Computed values

With HSE06, we obtain for KCu3F8 in C2/m a calculated least direct gap of 2.67 eV.
With r2SCAN+rVV10, we obtain for ScNb6Cl18 in R-3 a mean Bader charge (Sc) of 2.03 e, a mean Bader charge (Nb) of 1.46 e and a mean Bader charge (Cl) of -0.60 e.
With r²SCAN, we obtain for Y2RuRhAl in Imm2 a permittivity at 633 nm (ε1) of 2.4 and a permittivity at 633 nm (ε2) of 16.
Calculations on Pd3AuSn in Cmcm with r²SCAN yield a calculated band gap with spin-orbit coupling of 0.00 eV.